Computed values

1. rutile TiO2 codoped with 1 In_Ti and 1 F_O per 16 f.u., minimum-energy arrangement among those tried, cell and ions relaxed to zero stress, Cm, a ≤ b along the undistorted rutile axes, single-domain state, fixed cell, 0 K: r2SCAN+rVV10 with PBEsol's Born charges and ε∞ (remark: this method missed its lab check; functionals disagree on how polar it is; the cell is polar, so this may be a frozen ferroelectric's response; undoped rutile TiO2 comes out much too soft) c-axis large-signal dielectric constant κ for a ±1 MV/cm field swing 291, change in c-axis polarization on applying 1 MV/cm along c with the stiffer polarity 25.01 μC/cm², capacitive energy density on charging to 1 MV/cm along +c or −c, whichever is dielectrically stiffer 9.22 J/cm³, induced polarization at 1 MV/cm in the softer direction along the c axis 26.32 μC/cm², energy storage density at 1 MV/cm in the softer direction along the c axis 9.08 J/cm³
2. rutile TiO2 with 1 Ti replaced by Dy and 1 interstitial hydrogen in a supercell of 16 formula units, lowest-energy ordering found, stress-free lattice, symmetry P1, ideal rutile axes chosen so that a ≤ b, single domain, mechanically clamped response at 0 K: r2SCAN+rVV10 with PBEsol's Born charges and ε∞ (remark: this method missed its lab check; the rutile cell can't hold a distortion that may lower it; seems to include a switch that may be irreversible; the cell is polar, so this may be a frozen ferroelectric's response; undoped rutile TiO2 comes out much too soft) c-axis large-signal dielectric constant κ for a ±1 MV/cm field swing 267, change in c-axis polarization on applying 1 MV/cm along c with the stiffer polarity 16.64 μC/cm², capacitive energy density on charging to 1 MV/cm along +c or −c, whichever is dielectrically stiffer 7.51 J/cm³, induced polarization at 1 MV/cm in the softer direction along the c axis 30.44 μC/cm², energy storage density at 1 MV/cm in the softer direction along the c axis 11.89 J/cm³